Calculated properties

| Crystal | Space group | Case | Theory | Remark | Result |
|---|---|---|---|---|---|
| bixbyite diindium trioxide | - | Ga_In, most favourable atomic arrangement for each defect charge | HSE06 hybrid DFT | the supercell may bias an open shell's anisotropy; not checked against measurements | change in formation energy at a hydrostatic volume change of -1.5% (charge +1, Fermi level at the valence band top) -105 meV; change in formation energy at a hydrostatic volume change of +1.5% (charge +1, Fermi level at the valence band top) 96 meV; change in formation energy at -2% biaxial strain in the (001) plane in the most favourable orientation (charge +1, Fermi level at the valence band top) -223 meV; change in formation energy at +2% biaxial strain in the (001) plane in the most favourable orientation (charge +1, Fermi level at the valence band top) 83 meV; change in formation energy at -1% strain under uniaxial stress along [110] in the most favourable orientation (charge +1, Fermi level at the valence band top) -43 meV; change in formation energy at +1% strain under uniaxial stress along [110] in the most favourable orientation (charge +1, Fermi level at the valence band top) 9 meV |
| the reaction SiCl2I2* → SiCl2I* + I* on Ni/Si-terminated NiSi(010) (axes b < a < c) | - | - | harmonic transition-state theory on RPBE//rev-vdW-DF2 | the reactant is unbound in this method, so this means little | log10 of the forward rate constant in s⁻¹ (200 °C) 10.4; log10 of the forward rate constant in s⁻¹ (300 °C) 10.8; log10 of the forward rate constant in s⁻¹ (400 °C) 11.1 |
| amorphous gallium zinc oxide with an atomic Ga:Zn ratio of 1:1 | - | Ga atom (bonded to 4 O at 1.79 to 1.98 Å), pristine, quenched model 5 | HSE06 on r2SCAN geometries | such values missed their lab check; a learned potential made the glass | quadrupole coupling C_Q of ⁷¹Ga -26.7 MHz |
| zinc-blende GaP | F-43m | Zn on Ga's site next to a vacancy of P, in its lowest form at each charge | DD-r2SCAN | not checked against measurements | relaxation volume (charge +2, Fermi level at the valence band top) 16.9 Å³; relaxation volume (charge +2, Fermi level at the conduction band bottom) 11.2 Å³; slope of the formation energy with tensile biaxial strain in the (001) plane (charge +2, Fermi level at the valence band top) -110 meV/%; slope of the formation energy with tensile strain under uniaxial stress along [110] (charge +2, Fermi level at the valence band top, minimum over orientations) -64 meV/%; slope of the formation energy with tensile strain under uniaxial stress along [110] (charge +2, Fermi level at the valence band top, maximum over orientations) -44 meV/% |
| pristine AlN (10-10) facet | - | Cl atom (bonded to Al of the surface) of reacted SiHCl3 (split into Cl2HSi (on Al and N) and Cl (on Al)), coverage = 1.08/nm2 | HSE06 ΔSCF on r2SCAN+rVV10 geometries | its lab check passed, but had no case like this; other products may be lower | core-level Cl 2p3/2 binding energy (from the vacuum level of the adsorbate-free surface, calibrated to one measured line) 203.80 eV |
| amorphous In-Ga-Zn oxide (In:Ga:Zn = 2:1:3) | - | O atom (neighbours Ga at 1.85 Å (which has 4 O), Zn at 1.99 Å (4 O), Zn at 2.05 Å (4 O), Zn at 2.06 Å (4 O)), defect-free, quenched sample 3 | r2SCAN ΔSCF | not checked against measurements; a learned potential made the glass | core-level O 1s binding-energy shift (relative to its element's mean in the defect-free film) 0.68 eV |
| 4H-carborundum | #186 | vanadium-on-Si substitution paired with an As-on-Si substitution, 4H polytype, charge +1, spin 1/2, on the hexagonal site of Si and the quasi-cubic site of Si, about Cs symmetry, nucleus: As with 4 C at 1.91 to 1.93 Å, part of the defect, 3.17 Å from the atom with the most spin | HSE06 hybrid DFT | the isotropic part lacks core polarization; in a test radical the isotropic part was over 25% off the all-electron value | isotropic ⁷⁵As hyperfine coupling a 123 MHz; axial ⁷⁵As hyperfine coupling b (A∥ = a + 2b) 6.73 MHz |
| amorphous In-Ga-Zn oxide (In:Ga:Zn = 1:4:1) | - | O atom (bonded to 2 Ga and 1 Zn at 1.83 to 1.90 Å), defect-free, quenched sample 6 | HSE06 on r2SCAN geometries | such values missed their lab check; a learned potential made the glass | quadrupole coupling C_Q of ¹⁷O 5.21 MHz |
| SiO2(101) (α-cristobalite, single SiOH: 4.9 nm⁻²) | - | Sb atom (in C8H23OSb2Si2; bonded to 2 Si and Sb) of the adsorbed product of the step O-Sb(OEt)2* + Sb(SiMe3)3 → O-Sb(OEt)(Sb(SiMe3)2)* + SiMe3(OEt) (earlier: Sb(OEt)3 binds at O-H and loses OEt as EtOH), coverage = 0.61/nm2 | HSE06 ΔSCF on r2SCAN+rVV10 geometries | not checked against measurements; the product may have lower forms; less sure, as electrons probably drifted into a level that the hole pulls down | core-level Sb 3d5/2 binding-energy shift (relative to Sb bonded to 3 Si in gaseous Sb(SiMe3)3) 0.48 eV |
| GaSb | F-43m | interstitial H at the Ga core of the 30° Shockley partial, Burgers vector 1/6⟨112⟩, line along ⟨110⟩, glide plane (111), core structure: glide set, with its core atoms paired along the line, one defect per 17.3 Å of line | HSE06 on r2SCAN geometries | not checked against measurements; an electronic state is unsure | most stable charge state (at the core, Fermi level at mid-gap) 1 e; most stable charge state (in the bulk, Fermi level at mid-gap) 1 e; transition level above the bulk valence band (+1/-1, in the bulk) 0.49 eV |
| ZB gallium monoarsenide | - | V_As–Si_As pair, defect charge -1, electron spin 1/2, point symmetry ~C1 | HSE06 hybrid DFT | this charge is never the stable one | net spin on all the As atoms 0.33 electrons; net spin on all the Ga atoms 0.67 electrons; net spin on all the Si atoms 0.00 electrons |
| cubic Ir-Al compound IrAl | #221 | vacancy-mediated Os diffusion, substituting for Ir, as a complex with a vacant Ir site | PBEsol on r2SCAN geometries | not checked against measurements | solute-vacancy binding energy (positive if they attract) -0.07 eV |